DFT results

| Crystal | System | Theory | Remark | Thermochemical threshold energy at 0 K [eV] |
|---|---|---|---|---|
| reaction AlH(OSiH3)(g) + e⁻ → AlH(g) + SiH3O⁻(g) | - | ωB97M-V//ωB97X-D3(BJ) | not checked against measurements | 0.96 |
| gas-phase electron-impact dissociative ionization WH2Cl + e⁻ → Cl⁺ + WH2 + 2e⁻ | - | ωB97M-V//ωB97X-D3(BJ) | not checked against measurements | 17.50 |
| gas-phase dissociative ionization e⁻ + InMe3(thf) → InMe2(thf)⁺ + CH3 + 2 e⁻ | thf: tetrahydrofuran | PBE0-D3(BJ)//ωB97X-D3(BJ) | not checked against measurements | 7.53 |
| gas-phase dissociative ionization e⁻ + Zn(allyl)Me → ZnMe + allyl⁺ + 2 e⁻ | - | PBE0-D3(BJ)//ωB97X-D3(BJ) | not checked against measurements | 10.50 |